Ni2Mn3O8 in C2/m; hybrid DFT (HSE06); phonon MFP at 50% of cumulative κL at 300 K from the HSE06 Boltzmann transport equation 106.7 nm; proportion of heat-carrying phonon scattering due to 4-phonon interactions at 300 K (Peierls-Boltzmann equation, HSE06 hybrid functional) 3.2 %
monoclinic Ca2 O8 Ru3 in C2/m; hybrid DFT (HSE06); phonon MFP at 50% of cumulative κL at 300 K from the HSE06 Boltzmann transport equation 42.6 nm; proportion of heat-carrying phonon scattering due to 4-phonon interactions at 300 K (Peierls-Boltzmann equation, HSE06 hybrid functional) 2.9 %; HSE06 gain in phonon thermal conductivity at 300 K on removing isotope scattering 1.86 %
monoclinic Cu2 In1 Se3 in Cc; hybrid DFT (HSE06); phonon MFP at 50% of cumulative κL at 300 K from the HSE06 Boltzmann transport equation 95.7 nm; proportion of heat-carrying phonon scattering due to 4-phonon interactions at 300 K (Peierls-Boltzmann equation, HSE06 hybrid functional) 16.5 %
CuZn2V2O8 in P-1; hybrid DFT (HSE06); phonon MFP at 50% of cumulative κL at 300 K from the HSE06 Boltzmann transport equation 38.5 nm; proportion of heat-carrying phonon scattering due to 4-phonon interactions at 300 K (Peierls-Boltzmann equation, HSE06 hybrid functional) 8.6 %
monoclinic Cu1 Hg2 In1 Se4 in Cm; hybrid DFT (HSE06); phonon MFP at 50% of cumulative κL at 300 K from the HSE06 Boltzmann transport equation 19.2 nm; proportion of heat-carrying phonon scattering due to 4-phonon interactions at 300 K (Peierls-Boltzmann equation, HSE06 hybrid functional) 33.7 %
orthorhombic La4 Pt1 Te3 in Cmmm; hybrid DFT (HSE06); phonon MFP at 50% of cumulative κL at 300 K from the HSE06 Boltzmann transport equation 13.8 nm; proportion of heat-carrying phonon scattering due to 4-phonon interactions at 300 K (Peierls-Boltzmann equation, HSE06 hybrid functional) 16.2 %; HSE06 gain in phonon thermal conductivity at 300 K on removing isotope scattering 1.3 %
Pr2CuFeO6 in P21/c; hybrid DFT (HSE06); phonon MFP at 50% of cumulative κL at 300 K from the HSE06 Boltzmann transport equation 58.6 nm; proportion of heat-carrying phonon scattering due to 4-phonon interactions at 300 K (Peierls-Boltzmann equation, HSE06 hybrid functional) 4.1 %
colquiriite-type LiCaCrF6; hybrid DFT (HSE06); phonon MFP at 50% of cumulative κL at 300 K from the HSE06 Boltzmann transport equation 13.4 nm; proportion of heat-carrying phonon scattering due to 4-phonon interactions at 300 K (Peierls-Boltzmann equation, HSE06 hybrid functional) 8.7 %; HSE06 gain in phonon thermal conductivity at 300 K on removing isotope scattering 0.18 %
monoclinic Ni1 O6 Se1 Zn2 in C2/c; hybrid DFT (HSE06); phonon MFP at 50% of cumulative κL at 300 K from the HSE06 Boltzmann transport equation 137.1 nm; proportion of heat-carrying phonon scattering due to 4-phonon interactions at 300 K (Peierls-Boltzmann equation, HSE06 hybrid functional) 4.7 %
orthorhombic P5 Tl1 in Pmc21; hybrid DFT (HSE06); phonon MFP at 50% of cumulative κL at 300 K from the HSE06 Boltzmann transport equation 3.8 nm; HSE06-BTE average κ_lat at 300 K with no isotope scattering 0.72 W/mK; proportion of heat-carrying phonon scattering due to 4-phonon interactions at 300 K (Peierls-Boltzmann equation, HSE06 hybrid functional) 23.0 %; HSE06 gain in phonon thermal conductivity at 300 K on removing isotope scattering 0 %
monoclinic Cr2 Fe1 S4 in C2/m; hybrid DFT (HSE06); phonon MFP at 50% of cumulative κL at 300 K from the HSE06 Boltzmann transport equation 24.9 nm; proportion of heat-carrying phonon scattering due to 4-phonon interactions at 300 K (Peierls-Boltzmann equation, HSE06 hybrid functional) 6.9 %; fraction of bulk lattice thermal conductivity retained at a grain size of 50 nm at 300 K (HSE06) 61.2 %
orthorhombic O1 V1 in Pmmn; hybrid DFT (HSE06); phonon MFP at 50% of cumulative κL at 300 K from the HSE06 Boltzmann transport equation 69.8 nm; proportion of heat-carrying phonon scattering due to 4-phonon interactions at 300 K (Peierls-Boltzmann equation, HSE06 hybrid functional) 6.4 %; HSE06 gain in phonon thermal conductivity at 300 K on removing isotope scattering 0.07 %
cubic Ni2 O4 Si1 in Fd-3m; hybrid DFT (HSE06); phonon MFP at 50% of cumulative κL at 300 K from the HSE06 Boltzmann transport equation 115.9 nm; proportion of heat-carrying phonon scattering due to 4-phonon interactions at 300 K (Peierls-Boltzmann equation, HSE06 hybrid functional) 3.5 %; HSE06 gain in phonon thermal conductivity at 300 K on removing isotope scattering 2.5 %
monoclinic Cu2 Fe1 Na3 O6 in C2/m; hybrid DFT (HSE06); phonon MFP at 50% of cumulative κL at 300 K from the HSE06 Boltzmann transport equation 25.7 nm; proportion of heat-carrying phonon scattering due to 4-phonon interactions at 300 K (Peierls-Boltzmann equation, HSE06 hybrid functional) 5.9 %
monoclinic F2 O1 V1 in Cc; hybrid DFT (HSE06); phonon MFP at 50% of cumulative κL at 300 K from the HSE06 Boltzmann transport equation 7.2 nm; proportion of heat-carrying phonon scattering due to 4-phonon interactions at 300 K (Peierls-Boltzmann equation, HSE06 hybrid functional) 19.2 %
V4O7F5 in P1; hybrid DFT (HSE06); phonon MFP at 50% of cumulative κL at 300 K from the HSE06 Boltzmann transport equation 4.2 nm; proportion of heat-carrying phonon scattering due to 4-phonon interactions at 300 K (Peierls-Boltzmann equation, HSE06 hybrid functional) 20.0 %
Cu2CoSiO5 in C2/m; hybrid DFT (HSE06); phonon MFP at 50% of cumulative κL at 300 K from the HSE06 Boltzmann transport equation 35.2 nm; proportion of heat-carrying phonon scattering due to 4-phonon interactions at 300 K (Peierls-Boltzmann equation, HSE06 hybrid functional) 18.7 %; fraction of bulk lattice thermal conductivity retained at a grain size of 50 nm at 300 K (HSE06) 63.4 %
orthorhombic Cu1 Mn1 Ni1 O4 in Imma; hybrid DFT (HSE06); phonon MFP at 50% of cumulative κL at 300 K from the HSE06 Boltzmann transport equation 20.0 nm; proportion of heat-carrying phonon scattering due to 4-phonon interactions at 300 K (Peierls-Boltzmann equation, HSE06 hybrid functional) 13.4 %
trigonal Cr1 O6 Sc1 Te1 in P-31c; hybrid DFT (HSE06); phonon MFP at 50% of cumulative κL at 300 K from the HSE06 Boltzmann transport equation 49.9 nm; proportion of heat-carrying phonon scattering due to 4-phonon interactions at 300 K (Peierls-Boltzmann equation, HSE06 hybrid functional) 2.5 %
triclinic Mg1 O10 V4 in P-1; hybrid DFT (HSE06); phonon MFP at 50% of cumulative κL at 300 K from the HSE06 Boltzmann transport equation 36.0 nm; proportion of heat-carrying phonon scattering due to 4-phonon interactions at 300 K (Peierls-Boltzmann equation, HSE06 hybrid functional) 5.2 %
monoclinic Ca2 Mn3 O8 in C2/m; hybrid DFT (HSE06); phonon MFP at 50% of cumulative κL at 300 K from the HSE06 Boltzmann transport equation 62.3 nm; proportion of heat-carrying phonon scattering due to 4-phonon interactions at 300 K (Peierls-Boltzmann equation, HSE06 hybrid functional) 2.7 %; fraction of bulk lattice thermal conductivity retained at a grain size of 50 nm at 300 K (HSE06) 46.1 %
rhombohedral B2 Ce1 Ni1 O6 in R-3; hybrid DFT (HSE06); phonon MFP at 50% of cumulative κL at 300 K from the HSE06 Boltzmann transport equation 30.3 nm; proportion of heat-carrying phonon scattering due to 4-phonon interactions at 300 K (Peierls-Boltzmann equation, HSE06 hybrid functional) 4.4 %
monoclinic O9 W2 Y2 in P21/c; hybrid DFT (HSE06); phonon MFP at 50% of cumulative κL at 300 K from the HSE06 Boltzmann transport equation 20.4 nm; proportion of heat-carrying phonon scattering due to 4-phonon interactions at 300 K (Peierls-Boltzmann equation, HSE06 hybrid functional) 4.0 %
trigonal Cr2 O6 U1 in P-31m; hybrid DFT (HSE06); phonon MFP at 50% of cumulative κL at 300 K from the HSE06 Boltzmann transport equation 79.5 nm; proportion of heat-carrying phonon scattering due to 4-phonon interactions at 300 K (Peierls-Boltzmann equation, HSE06 hybrid functional) 2.0 %
sarcopside-type Ni3(PO4)2 in P21/c; hybrid DFT (HSE06); phonon MFP at 50% of cumulative κL at 300 K from the HSE06 Boltzmann transport equation 37.3 nm; proportion of heat-carrying phonon scattering due to 4-phonon interactions at 300 K (Peierls-Boltzmann equation, HSE06 hybrid functional) 4.2 %
monoclinic Ca2 In1 O6 Os1 in P21/c; hybrid DFT (HSE06); phonon MFP at 50% of cumulative κL at 300 K from the HSE06 Boltzmann transport equation 33.5 nm; proportion of heat-carrying phonon scattering due to 4-phonon interactions at 300 K (Peierls-Boltzmann equation, HSE06 hybrid functional) 9.0 %
tetragonal Cu1 O6 Sr2 Te1 in I4/m; hybrid DFT (HSE06); phonon MFP at 50% of cumulative κL at 300 K from the HSE06 Boltzmann transport equation 6.1 nm; proportion of heat-carrying phonon scattering due to 4-phonon interactions at 300 K (Peierls-Boltzmann equation, HSE06 hybrid functional) 19.3 %
triclinic Ag3 O8 V2 in P-1; hybrid DFT (HSE06); phonon MFP at 50% of cumulative κL at 300 K from the HSE06 Boltzmann transport equation 37.8 nm; proportion of heat-carrying phonon scattering due to 4-phonon interactions at 300 K (Peierls-Boltzmann equation, HSE06 hybrid functional) 18.3 %
Hg4SeS3 in R3m; hybrid DFT (HSE06); phonon MFP at 50% of cumulative κL at 300 K from the HSE06 Boltzmann transport equation 40.9 nm; four-phonon contribution to the total scattering rate of heat-carrying phonons at 300 K (HSE06) 48.7 %
SrSi6N8 in Imm2; hybrid DFT (HSE06); phonon MFP at 50% of cumulative κL at 300 K from the HSE06 Boltzmann transport equation 19.6 nm; HSE06-BTE average κ_lat at 300 K with no isotope scattering 13.24 W/mK; proportion of heat-carrying phonon scattering due to 4-phonon interactions at 300 K (Peierls-Boltzmann equation, HSE06 hybrid functional) 12.3 %
orthorhombic F1 O3 V2 in Cmcm; hybrid DFT (HSE06); phonon MFP at 50% of cumulative κL at 300 K from the HSE06 Boltzmann transport equation 49.3 nm; proportion of heat-carrying phonon scattering due to 4-phonon interactions at 300 K (Peierls-Boltzmann equation, HSE06 hybrid functional) 4.0 %
orthorhombic Ga1 N1 Sr2 in Pnma; hybrid DFT (HSE06); phonon MFP at 50% of cumulative κL at 300 K from the HSE06 Boltzmann transport equation 12.9 nm; proportion of heat-carrying phonon scattering due to 4-phonon interactions at 300 K (Peierls-Boltzmann equation, HSE06 hybrid functional) 10.0 %